First-principles data

CrPt7 [Fm-3m]; r²SCAN; formation energy: -0.17 eV/atom